Calculated properties

1. SiCl$_3$ (R$\bar{3}$): TASK computed band gap 6.5 eV
2. Zr4RuSi4 (C2/m): GGA-PBEsol ΔE$_f$ -1.0 eV atom⁻¹
3. In$_5$GaAs$_4$Sb$_2$ (Pmm2): r²SCAN ΔE$_f$ -0.3 eV atom⁻¹
4. Nb4Mo3Ni2 (P-3m1): HSE computed band gap 0.0 eV
5. Pd-Al compound Pd$_3$Al (I4/mmm): r2SCAN+rVV10 reflectivity R(λ = 589 nm) 61.23 %, refractive index at 589 nm 2.841, extinction coefficient κ (λ = 589 nm) 3.815, refractive index at 193 nm 1.480, extinction coefficient κ (λ = 193 nm) 1.465
6. Ba3FeSn2O9 (P-3m1): MS2 DOS within ~0.4 eV of E$_F$ 0.092 states/eV per atom, spin polarization ratio near the Fermi energy 96.91 %, highest spin magnetic moment among all atomic sites 3.410 Bohr magnetons
7. CsTlF$_2$ (cesium thallium fluoride) (Amm2): LDA electron effective mass m* 0.44 m0
8. GaAl$_3$P$_3$As (R3m): TPSS hole conductivity effective mass (directional harmonic mean) 0.299 m0